AlInS3 (C2/m) was studied in r2SCAN+D3(BJ)-ATM, where its formation enthalpy equals -0.98 eV per atom. YNi3AlTl (Imma) was studied in HSE06 hybrid DFT (remark: doubtful: it includes the strain energy of another functional's geometry), where its formation enthalpy equals -0.32 eV per atom. CaCo2N2 (I4/mcm) was studied in PET-OMat-S (machine-learned potential), where its formation enthalpy equals -0.36 eV per atom. Within DFT (PBEsol), ordered InP0.8Sb0.2 (I-4) is found to have a formation enthalpy of -0.18 eV per atom. Ga3InN2Sb2 (R3m) was studied in r2SCAN+D4, where its formation enthalpy equals 0.12 eV per atom. Cr4NiV5 (P4/mmm) was studied in r2SCAN meta-GGA, where its formation enthalpy equals 0.02 eV per atom. Within r2SCAN+rVV10, Ba8Ca (I4/mmm) is found to have a formation enthalpy of 0.04 eV per atom. RuTa5 (C2/m) was studied in MACE-MPA-0 (machine-learned potential), where its formation enthalpy equals -0.20 eV per atom. Fe2RuSn3 (Imma) was studied in r2SCAN meta-GGA (remark: doubtful: it includes the strain energy of another functional's geometry), where its formation enthalpy equals 0.00 eV per atom. Within r2SCAN+rVV10, Nb2PtS6 (C2/m) (remark: doubtful: it includes the strain energy of another functional's geometry) is found to have a formation enthalpy of -1.02 eV per atom. Ga2Ge2InLu3Ni (Amm2) was studied in HSE06 hybrid DFT (remark: doubtful: it includes the strain energy of another functional's geometry), where its formation enthalpy equals -0.60 eV per atom. In4GaP4Sb (Imm2) was studied in r2SCAN+SOC (remark: doubtful: it includes the strain energy of another functional's geometry), where its formation enthalpy equals -0.32 eV per atom. An isolated sheet of Hf2S4Se2Ti (C2/m) (1-layer) was studied in rev-vdW-DF2, where its formation enthalpy equals -1.44 eV per atom. Within r2SCAN+D3(BJ), Br2Cl4IrLi2 (P-1) is found to have a formation enthalpy of -1.26 eV per atom. Y2Si2O7 (P43212) was studied in r2SCAN meta-GGA, where its formation enthalpy equals -3.51 eV per atom. ordered CoGa0.75Al0.25 (P4/mmm) was studied in r2SCAN meta-GGA, where its formation enthalpy equals -0.27 eV per atom. AgAl4Co4Cu3Ni4 (Immm) was studied in MACE-MPA-0 (machine-learned potential), where its formation enthalpy equals -0.20 eV per atom. SeV2 (P4/nmm) was studied in rVV10, where its formation enthalpy equals -0.39 eV per atom. C7Hf4Nb2Ta (Cm) was studied in SCAN (remark: doubtful: it includes the strain energy of another functional's geometry), where its formation enthalpy equals -0.94 eV per atom. CuFePt (Imm2) was studied in r2SCAN meta-GGA, where its formation enthalpy equals -0.21 eV per atom. AlAuHf (P-6m2) was studied in DFT (PBEsol), where its formation enthalpy equals -0.59 eV per atom. CdHg2Mg5Te8 (Pm) was studied in DFT (PBEsol), where its formation enthalpy equals -0.59 eV per atom. Cs2HgTe2 (Ibam) was studied in r2SCAN meta-GGA, where its formation enthalpy equals -0.96 eV per atom. Within r2SCAN+rVV10, Hf2NiCu3Ga2 (P3m1) is found to have a formation enthalpy of -0.41 eV per atom. Within HSE06 hybrid DFT, Ir7NiSnGe3 (Cm) (remark: doubtful: it includes the strain energy of another functional's geometry) is found to have a formation enthalpy of -0.17 eV per atom. Within r2SCAN+SOC, LaRhGe (P63/mmc) (remark: doubtful: it includes the strain energy of another functional's geometry) is found to have a formation enthalpy of -0.94 eV per atom. Within DFT-LDA, chalcopyrite AgInS2 (I-42d) is found to have a formation enthalpy of -0.50 eV per atom. orthorhombic silver gallium disulfide was studied in HSE06 hybrid DFT, where its formation enthalpy equals -0.64 eV per atom. As measured, AgGaS2 (I-42d) has a formation enthalpy of -302.8 kJ/mol (298 K, EMF). GeO10Sc4Si (I-4m2) was studied in r2SCAN meta-GGA, where its formation enthalpy equals -3.31 eV per atom. Within r2SCAN+rVV10, Ni2PPd (Cmcm) is found to have a formation enthalpy of -0.50 eV per atom. Cu4Al3GaSe2Te6 (P1) was studied in MACE-MPA-0 (machine-learned potential), where its formation enthalpy equals -0.38 eV per atom. A sheet of PbSnS2 (P21/c) (1 layer) was studied in rVV10, where its formation enthalpy equals -0.49 eV per atom.